- MnFeCo6 [Pmm2], 1 + 1 superlattice: MEAM (force field) polycrystalline shear modulus in the Voigt-Reuss-Hill approximation 70.37 GPa, isotropic Young's modulus in the Voigt–Reuss–Hill (VRH) scheme 188.7 GPa
- MgCdZn2O4 [P4/mmm], 1 + 1 superlattice: LDA polycrystalline shear modulus in the Voigt-Reuss-Hill approximation 71.78 GPa, isotropic Young's modulus in the Voigt–Reuss–Hill (VRH) scheme 190.3 GPa, stiffness matrix element C11 290.3 GPa, stiffness matrix element C12 125.5 GPa, stiffness matrix element C13 133.8 GPa, stiffness matrix element C33 267.4 GPa
- orthorhombic PdNiGeSi [Pmm2]: SevenNet-0 (machine-learned potential) polycrystalline shear modulus in the Voigt-Reuss-Hill approximation 23.65 GPa, isotropic Young's modulus in the Voigt–Reuss–Hill (VRH) scheme 67.93 GPa, maximum phonon frequency at Γ (simulation cell) 378.2 cm-1, ν (Hill average) 0.436, aggregate compressional wave velocity VP 5.109 km s⁻¹, polycrystalline transverse sound velocity 1.722 km s⁻¹
- zinc-blende GaP [F-43m]: LAK polycrystalline shear modulus in the Voigt-Reuss-Hill approximation 55.96 GPa, isotropic Young's modulus in the Voigt–Reuss–Hill (VRH) scheme 136.1 GPa, stiffness matrix element C11 132.4 GPa, stiffness matrix element C12 53.64 GPa, stiffness matrix element C44 70.84 GPa, ν (Hill average) 0.216 [experimental value: shear modulus = 56.5 GPa, Young's modulus = 140 GPa, C11 = 141.2 GPa (single crystal, 300 K), C12 = 62.53 GPa (single crystal, 300 K), C44 = 70.3 GPa (cubic), Poisson's ratio = 0.31 (single crystal)]
- rhombohedral Pb3CdS4 [R-3m]: PET-OMat-S (machine-learned potential) polycrystalline shear modulus in the Voigt-Reuss-Hill approximation 19.84 GPa, isotropic Young's modulus in the Voigt–Reuss–Hill (VRH) scheme 53.18 GPa, stiffness matrix element C11 76.46 GPa, stiffness matrix element C12 45.53 GPa, stiffness matrix element C13 43.41 GPa, stiffness matrix element C33 82.89 GPa
- TaNbCN [P3m1], 1 + 1 superlattice: PET-MAD-S 1.6 (machine-learned potential) polycrystalline shear modulus in the Voigt-Reuss-Hill approximation 154.1 GPa, isotropic Young's modulus in the Voigt–Reuss–Hill (VRH) scheme 385.8 GPa, maximum phonon frequency at Γ (simulation cell) 666.5 cm-1
- CsRbSnCl6 [R-3m], 2 + 2 superlattice: PET-OMat-S (machine-learned potential) polycrystalline shear modulus in the Voigt-Reuss-Hill approximation 4.46 GPa, isotropic Young's modulus in the Voigt–Reuss–Hill (VRH) scheme 11.45 GPa, ν (Hill average) 0.283, aggregate compressional wave velocity VP 2.197 km s⁻¹, polycrystalline transverse sound velocity 1.208 km s⁻¹, elastic Debye temperature θD 124.7 K
- hexagonal LiScSeS [P-6m2], 1:1 superlattice: PET-MAD-S 1.6 (machine-learned potential) polycrystalline shear modulus in the Voigt-Reuss-Hill approximation 17.18 GPa, isotropic Young's modulus in the Voigt–Reuss–Hill (VRH) scheme 46.85 GPa, stiffness matrix element C11 73.23 GPa, stiffness matrix element C12 63.41 GPa, stiffness matrix element C13 21.57 GPa, stiffness matrix element C33 160.7 GPa